MgHg$_{2}$Te$_{3}$ (010) surface [No. 36], top layer MgHg$_{2}$Te$_{3}$, then MgHg$_{2}$Te$_{3}$, from the bulk band edges | r²SCAN+rVV10 | conduction band minimum below the vacuum level 4.67 eV
Ba$_{2}$Ti$_{7}$O$_{16}$ (11$\bar{2}$3) surface [No. 148], top layer 2 O, then 3 O, from the bulk band edges | HSE06 | conduction band minimum below the vacuum level 2.87 eV
Co2SiO4 [Pnma], (100) surface, ending in Co over 2 O, from the bulk band edges | r²SCAN+U | conduction band minimum below the vacuum level 2.48 eV
La$_{2}$Mn$_{2}$O$_{3}$Se$_{2}$ (001) surface [No. 139], top layer a half-occupied layer of Se, then Mn$_{2}$O, from the bulk band edges | r2SCAN | conduction band minimum below the vacuum level 4.14 eV
BaTe$_{2}$O$_{6}$ (010) surface [No. 63], top layer Ba, then O and 4 O, from the bulk band edges | HSE06 | conduction band minimum below the vacuum level 0.54 eV
BaPt$_{2}$S$_{3}$ (001) surface [No. 92], top layer BaS$_{2}$ (out of BaS$_{3}$), then 2 Pt, from the bulk band edges | HSE06 | conduction band minimum below the vacuum level 2.26 eV
BaSrSnSe$_{4}$ (100) surface [No. 40], top layer a half-occupied layer of Ba, then Se, from the bulk band edges | HSE06 | conduction band minimum below the vacuum level 2.26 eV
Rb$_{4}$P$_{2}$S$_{6}$·6H$_{2}$O (11$\bar{1}$) surface [No. 14], top layer 4 H (out of RbS$_{2}$H$_{4}$), then O, O (out of RbO), Rb, Rb (out of RbO), RbS$_{2}$ (out of RbS$_{2}$H$_{4}$) and H, from the bulk band edges | r2SCAN | conduction band minimum below the vacuum level 0.56 eV
anti-Ruddlesden-Popper Sr$_{4}$P$_{2}$O (101) surface, top layer SrO, then Sr, from the bulk band edges | r²SCAN+rVV10 | conduction band minimum below the vacuum level 0.93 eV
Ag3SbF12 [P-1], (110) surface, ending in F over F and 2 F, from the bulk band edges | HSE06 | conduction band minimum below the vacuum level 7.61 eV
Mg$_{2}$TaN$_{3}$ (10$\bar{1}$) surface [No. 12], top layer Mg$_{2}$TaN$_{3}$, then Mg$_{2}$TaN$_{3}$, from the bulk band edges | r2SCAN | conduction band minimum below the vacuum level 2.97 eV
CdZnSe2 [Pnma], (015) surface, ending in Zn over Se, from the bulk band edges | r²SCAN+rVV10 | conduction band minimum below the vacuum level 4.32 eV
GeSb$_{4}$S$_{7}$ (103) surface [No. 11], top layer S, then S, a half-occupied layer of Ge$_{2}$S$_{2}$, Sb, Sb, S, Sb and S, from the bulk band edges | HSE06 | conduction band minimum below the vacuum level 4.20 eV
C$_{2}$H$_{4}$O$_{6}$P$_{2}$Sn$_{2}$ (11$\bar{1}$) surface [No. 14], top layer Sn (out of SnC), then O, O, a half-occupied layer of O, P, HO, Sn, H, H$_{2}$PO$_{2}$, C (out of SnC) and C, from the bulk band edges | HSE06 | conduction band minimum below the vacuum level 2.09 eV
LaCu$_{2}$O$_{4}$ (211) surface [No. 88], top layer Cu, then O, from the bulk band edges | r2SCAN | conduction band minimum below the vacuum level 4.36 eV
Ge$_{7}$Si$_{9}$ (100) surface [No. 6], top layer Ge$_{2}$Si$_{2}$, then Ge$_{2}$Si$_{2}$, Ge$_{2}$Si$_{2}$ and GeSi$_{3}$, from the bulk band edges | HSE06 | conduction band minimum below the vacuum level 4.04 eV
CsCuS$_{4}$ (010) surface [No. 19], top layer S, then CuS, from the bulk band edges | HSE06 | conduction band minimum below the vacuum level 2.71 eV
CuAuAl$_{2}$Te$_{4}$ (102) surface [No. 82], top layer CuAuAl$_{2}$Te$_{3}$, then Te, from the bulk band edges | r²SCAN+rVV10 | conduction band minimum below the vacuum level 3.90 eV
Rb$_{3}$NpO$_{4}$(OH)$_{2}$·H$_{2}$O (010) surface [No. 14], top layer OH, then RbH, from the bulk band edges | r2SCAN | conduction band minimum below the vacuum level 3.39 eV
ScMoF6 [Fm-3m], (100) surface, ending in half a plane of F over ScMoF4 and 2 F, from the bulk band edges | HSE06 | conduction band minimum below the vacuum level 3.86 eV
MgV$_{2}$O$_{6}$ (magnesium metavanadate) [No. 38], (100) face, top layer a half-occupied layer of VO, then 2 O, from the bulk band edges | HSE06 | conduction band minimum below the vacuum level 5.48 eV
SrRh$_{2}$F$_{11}$ (112) surface [No. 140], top layer F, then 2 F, 2 F and Rh, from the bulk band edges | r2SCAN | conduction band minimum below the vacuum level 7.88 eV
Ca$_{2}$ZrTiGe$_{2}$O$_{10}$ (10$\bar{1}$) surface [No. 2], top layer Ca, then O, from the bulk band edges | HSE06 | conduction band minimum below the vacuum level 2.38 eV
Ca$_{2}$NBr (calcium nitride bromide) [No. 166], (10$\bar{1}$4) face, top layer Ca, then NBr, from the bulk band edges | r2SCAN | conduction band minimum below the vacuum level 1.14 eV